LAK on r2SCAN geometries predicts that an O atom (bonded to 1 In and 2 Ga; 2.73 Å from the defect) at interstitial H (charge +1; as a hydroxyl; nearest metals In at 2.6 Å, Ga at 2.6 Å, In at 2.6 Å, Ga at 2.6 Å and In at 2.9 Å) in amorphous indium gallium zinc oxide with an atomic ratio of In:Ga:Zn = 2:1:1 (remark: such values missed their lab check; a learned potential made the glass; includes a lasting rearrangement of the glass) has a quadrupole coupling C_Q of ¹⁷O of 4.85 MHz.
PBEsol on HSE06 geometries gives N_O–Ge_Si in quartz (silica) [P3_221] (charge +1, spin 1, about C1 symmetry, nucleus: Ge with 3 O at 1.70 to 1.71 Å and 1 N at 1.90 Å, part of the defect, 1.9 Å from the atom with the most spin) (remark: the isotropic part lacks core polarization) an isotropic ⁷³Ge hyperfine coupling a of 9.51 MHz and an axial ⁷³Ge hyperfine coupling b (A∥ = a + 2b) of 0.35 MHz.
B2GP-PLYP-D3(BJ)//ωB97X-D3(BJ) gives dissociative electron attachment to gas-phase WF2Cl3 yielding Cl⁻ and WF2Cl2 (remark: not checked against measurements) a thermochemical threshold energy at 0 K of -0.08 eV.
ωB97M-V//ωB97X-D3(BJ) predicts that the gas-phase dissociation Mo(allyl)⁻ → Mo⁻ + allyl (remark: not checked against measurements; a ground state's spin is unsure) has a dissociation energy at 0 K of 1.72 eV.
r2SCAN+rVV10 gives 2H-MoS2 (P63/mmc) with Ta on 2% of the Mo sites (3.7×10²⁰ cm⁻³) (bulk layered crystal, periodic array of neutral dopants, at the undoped r2SCAN+rVV10 lattice, site symmetry -6m2) (remark: not checked against measurements) a mean nearest-neighbor distance of Ta of 2.439 Å, a displacement of Ta from the lattice site of 0.00 Å and a mean nearest-neighbor distance of the replaced atom in the undoped host of 2.405 Å.
harmonic transition-state theory on r2SCAN+rVV10//rev-vdW-DF2 predicts that the elementary step HCOOH* + * → CHOH* + O* on Ru(10-15) (remark: the same calculation in rev-vdW-DF2 missed its lab check on barriers) has a log10 of the forward rate constant in s⁻¹ (200 °C) of 3.8, a log10 of the forward rate constant in s⁻¹ (300 °C) of 5.3, a log10 of the forward rate constant in s⁻¹ (400 °C) of 6.4, a log10 of the backward rate constant in s⁻¹ (300 °C, per site at unit coverages) of -0.4 and a log10 of the reaction probability per collision from the gas (300 °C) of 0.0.
RPBE gives cubic strontium titanate [Pm-3m] (cubic perovskite structure, in tension along [100], other stresses relaxed) (remark: in r2SCAN the structure is unstable, or nearly so, even before it's strained) a true tensile stress (at 1% tensile strain) of 2.25 GPa, a true tensile stress (at 2.5% tensile strain) of 5.23 GPa, a true tensile stress (at 5% tensile strain) of 9.21 GPa, a true tensile stress (at 7.5% tensile strain) of 12.3 GPa, a true tensile stress (at 10% tensile strain) of 14.5 GPa and a true tensile stress (at 12.5% tensile strain) of 16.1 GPa.
r2SCAN + transition-state theory with a kT/h prefactor predicts that a regular Hf-O bond near the interface of amorphous HfO2 on amorphous In2O3 (1.5 Å into the amorphous HfO2 from interface 2, total charge 0, reaction: among the atoms of Hf-O + H2, a step that breaks In-O, In-O, In-O, In-O, In-O, O-Hf and H-H and forms In-O, In-O, In-O, In-O, In-O, In-O, In-O, O-H and O-H) (remark: one path at one site in one model; a more direct path may be much lower; an end point may not be fully relaxed; may include a change elsewhere in the stack; more than one step, with one saddle converged; not checked against measurements) has a log10 of the zero-point-corrected forward rate per second (at 125 °C) of 0.7 and a log10 of the zero-point-corrected forward rate per second (at 400 °C) of 5.9.
CCSD(T)//ωB97X-D3(BJ) predicts that the process NHF(g) + e⁻ → NF(g) + H⁺(g) + 2e⁻ (remark: not checked against measurements) has a thermochemical threshold energy at 0 K of 16.75 eV.
unimolecular rate theory on r2SCAN-D4//PBE0-D3(BJ) predicts that gaseous Al(hfac)(CH3)2 (10 Pa in 100 Pa of N2, hfac: hexafluoroacetylacetonate) (remark: the same calculation in ωB97M-V missed its lab check on main-group rates; faster routes may be missing) has a log10 of an upper bound on the total one-step unimolecular decomposition rate in s⁻¹ (100 °C) of -14.9, a log10 of an upper bound on the total one-step unimolecular decomposition rate in s⁻¹ (200 °C) of -7.9, a log10 of an upper bound on the total one-step unimolecular decomposition rate in s⁻¹ (300 °C) of -3.4, a log10 of an upper bound on the total one-step unimolecular decomposition rate in s⁻¹ (400 °C) of -0.2 and a temperature at which an upper bound on the total one-step unimolecular decomposition rate reaches 0.01 s⁻¹ of 340 °C.
r²SCAN predicts that C15 HfMo2 (relaxed using the r2SCAN functional) has a product ρλ of resistivity and mean free path (constant mean free path) of 12.1 ×10⁻¹⁶ Ω m².
PBE0-D3(BJ)//ωB97X-D3(BJ) predicts that the gas-phase dissociative electron attachment e⁻ + SiH(CF3) → SiH⁻ + CF3 (remark: not checked against measurements) has a thermochemical threshold energy at 0 K of 1.50 eV.
ωB97M-V/SMD//B3LYP-D4 predicts that rupture of the silicon–oxygen bond of the low-k organosilicate model compound Si(CH3)2(OH)-OSiH3 by the combined action of HF and H3O⁺ in an aqueous medium (3 more waters included explicitly, 1 mol dm⁻³ etchant with its components already associated, proceeds directly with no adduct) (remark: this method missed its lab check) has a Gibbs energy barrier at 25 °C (largest rise from the reactants or any minimum reached first) of 80.2 kJ/mol and a log10 of the Eyring rate per bond in s⁻¹ (25 °C, 1 mol/L of preassociated etchant) of -1.3.
r2SCAN+rVV10 predicts that Mg/Hf co-substituted wurtzite AlN with cation-site fractions of 16.7% Mg and 16.7% Hf ((0001) film, 0% biaxial strain, one Al32Mg8Hf8N48 SQS) has a mean Born effective charge of Al (perpendicular to c) of 2.61 e, a mean Born effective charge of Al (along c) of 2.74 e, a mean Born effective charge of Mg (perpendicular to c) of 1.84 e, a mean Born effective charge of Mg (along c) of 2.02 e, a mean Born effective charge of Hf (perpendicular to c) of 3.54 e and a mean Born effective charge of Hf (along c) of 4.00 e.
r²SCAN predicts that a Zn atom (bonded to 4 O; 3.76 Å from the defect) at an O vacancy (charge 0; the missing O was bonded to 2 In and 1 Ga; nearest metals Ga at 1.4 Å, In at 1.7 Å, In at 2.3 Å, Ga at 3.3 Å and Zn at 3.8 Å) in underdense amorphous InGaZnO4 of density 4.75 g/cm³ (remark: such values missed their lab check; a learned potential made the glass) has a quadrupole coupling C_Q of ⁶⁷Zn of -26.8 MHz and a field-gradient asymmetry η of 0.61.
r²SCAN gives As_i in gallium arsenide (charge +1, atom: Ga with 3 As at 2.30 to 2.37 Å, 2.3 Å from the defect) a Bader charge of Ga (ground state) of 0.58 e and a change in the Bader charge of Ga (from the perfect crystal) of -0.09 e.
r2SCAN + Boltzmann transport with a constant mean free path gives hexagonal Zr5GaSn3 [P6_3/mcm] (relaxed using the r2SCAN functional) (remark: not checked against measurements) a transverse orbital magnetoresistance Δρ/ρ (averaged over three axes, with field times mean free path at 100 T nm) of 4.3 %, a transverse orbital magnetoresistance Δρ/ρ (averaged over three axes, with field times mean free path at 1000 T nm) of 86 %, a longitudinal orbital magnetoresistance Δρ/ρ (averaged over three axes, with field times mean free path at 100 T nm) of 1.9 % and a longitudinal orbital magnetoresistance Δρ/ρ (averaged over three axes, with field times mean free path at 1000 T nm) of 27 %.
rev-vdW-DF2//r2SCAN+rVV10 predicts that the reaction RuCp2 → Ru(C5H5)* + C5H5* (dissociative adsorption) on bare Pt(111) (1.07 nm² cell) (remark: r2SCAN+rVV10 missed its lab check on barriers; a higher saddle may lie on the way; its electronic state is in doubt; the saddle covers only a later part of the step) has an activation barrier (from the start of the path) of 0.34 eV, a transition-state energy (relative to the separated reactants) of -1.28 eV, a reverse barrier of 0.85 eV and an overall barrier (largest rise from any state to a later one) of 0.34 eV.
B2GP-PLYP-D3(BJ)//ωB97X-D3(BJ) predicts that the gas-phase dissociative ionization e⁻ + CuF → Cu + F⁺ + 2 e⁻ (remark: not checked against measurements) has a thermochemical threshold energy at 0 K of 21.49 eV.
r2SCAN with spin–orbit coupling gives tetragonal LaPd2Sb2 [P4/nmm] (relaxed using the r2SCAN functional) a ballistic conductance per area (across the (001) plane) of 0.240 ×10¹⁵ S/m², a ballistic conductance per area (across the (100) plane) of 0.384 ×10¹⁵ S/m², a ballistic conductance per area (across the (110) plane) of 0.373 ×10¹⁵ S/m², a ballistic conductance per area (across the (101) plane) of 0.373 ×10¹⁵ S/m² and a ballistic conductance per area (across the (111) plane) of 0.365 ×10¹⁵ S/m².
a collision-limit estimate on CCSD(T)//PBE0-D3(BJ) predicts that the gas-phase reaction BCl2(SMe) → BCl2 + SMe (remark: not checked against measurements) has a log10 of an upper bound on the high-pressure rate constant in s⁻¹ (200 °C) of -28.5, a log10 of an upper bound on the high-pressure rate constant in s⁻¹ (300 °C) of -20.3 and a log10 of an upper bound on the high-pressure rate constant in s⁻¹ (400 °C) of -14.5.
r2SCAN on r2SCAN+rVV10 geometries predicts that an F atom (bonded to Al and Ru of the surface) of reacted CF (split into C (on Al and Ru) and F (on Al and Ru)) on bare RuAl(110) (coverage 1.00 per nm²) (remark: other products may be lower) has a Bader charge of F (ground state) of -0.83 e, a Bader charge of F (with the core hole, counting its charge) of -0.10 e and an adsorbate's gain of Bader electrons with the core hole (which overstates the charge transfer) of 0.34.
r2SCAN-D4//ωB97X-D3(BJ) gives dissociative ionization of gaseous TaF5(NH3) by electron impact to give TaF5 + NH3⁺ + 2 e⁻ (remark: not checked against measurements) a thermochemical threshold energy at 0 K of 11.22 eV.
PBEsol + Landauer transport predicts that the (211) twin plane boundary in C11b-phase WSi2 (remark: the same calculation in r2SCAN missed its lab check on pure metals' clean boundaries; sensitive to the cell, as the crystal has few channels) has a specific resistance of 11.6 fΩ m², a mean electron reflection probability of 62.6 % and a Landauer conductance per area of 0.05400 ×10¹⁵ S/m².
ωB97M-V/C-PCM//B3LYP-D4 with no outer waters gives the aqueous binding of CO3²⁻ to [Cu(H2O)6]²⁺ yielding [Cu(CO3)(H2O)4] + 2 H2O (ligand, in any protonation state: carbonate) (remark: the same calculation in ωB97M-V/SMD missed its lab check) a log10 of the binding constant at 25 °C of 33.1.
r2SCAN ΔSCF on r2SCAN+rVV10 geometries gives a Ga atom (bonded to 3 C, and to N of the surface) of intact adsorbed GaEt3 on clean TiN(100) (θ = 0.86 nm⁻²) (remark: its lab check passed, but had no case like this; its calibration, in a metal, may not carry over; the hole is probably overscreened in this small cell) a core-level Ga 2p3/2 binding energy (from the Fermi level, calibrated to one measured line) of 1117.34 eV.
PBE0-D3(BJ) predicts that gaseous ZrCl3(Me-amd) (Me-amd: N,N'-dimethylacetamidinato) has a dipole moment of 7.00 D, a HOMO energy of -6.97 eV, a theoretical HOMO-LUMO gap of 5.08 eV, a zero-point energy of 353.9 kJ/mol, a standard entropy at 298 K of 534 J/(mol K) and a harmonic wavenumber of the strongest infrared band of 1593 cm-1.
r2SCAN with spin–orbit coupling predicts that tetragonal KCu2Se2 [I4/mmm] (relaxed using the r2SCAN functional) has a mean Fermi velocity of 3.36 ×10⁵ m/s.
rev-vdW-DF2 gives CH3NH2 on the silicon-terminated (021) surface of C49-phase TiSi2 (lattice parameters a < c < b) (remark: this method missed its lab check) an adsorption energy (negative if bound) of -1.01 eV and a formation energy (against CH4(g), NH3(g) and H2(g)) of 0.03 eV.
harmonic transition-state theory on rev-vdW-DF2 gives the elementary step N2H4* + * → NH2NH* + H* on Mo(321) (remark: this method missed its lab check on barriers) a log10 of the forward rate constant in s⁻¹ (200 °C) of 8.3, a log10 of the forward rate constant in s⁻¹ (300 °C) of 9.1, a log10 of the forward rate constant in s⁻¹ (400 °C) of 9.6, a log10 of the backward rate constant in s⁻¹ (300 °C, per site at unit coverages) of -1.5 and a log10 of the reaction probability per collision from the gas (300 °C) of 0.0.
ωB97M-V/SMD//B3LYP-D4 gives the aqueous In(OH)2(H2O)-NHIn(OH)2(H2O) + HF2⁻ reaction (In–N cleavage, InN cluster model) (3 additional explicit water molecules, 1 M etchant, pathway in which the metal first binds the incoming group) (remark: this method missed its lab check; the metal has fewer neighbors than in many solids, so may react far more easily than its film; the metal may hold too few waters; ωB97M-V's barriers on metals are below measured ones; forms with a further bridge, which can be much lower, were left out) a gas-phase electronic part of the Gibbs energy barrier at 25 °C of 60.2 kJ/mol, a continuum solvation part of the Gibbs energy barrier at 25 °C of 17.5 kJ/mol, a zero-point part of the Gibbs energy barrier at 25 °C of -4.3 kJ/mol, a thermal enthalpy part of the Gibbs energy barrier at 25 °C of -1.2 kJ/mol and an entropic (-TΔS) part of the Gibbs energy barrier at 25 °C of 2.2 kJ/mol.
HSE06-D3(BJ)//r2SCAN+rVV10 predicts that the reaction Ni* + 2 Cl* + PF3(g) → Ni vacancy + NiCl2(PF3)(g) at a top Ni atom (originally bonded to 5 Cl) on NiCl2(10-14) (1.44 nm² cell) (remark: not checked against measurements; another spin state is close in energy) has an overall reaction energy per atom removed of 2.72 eV.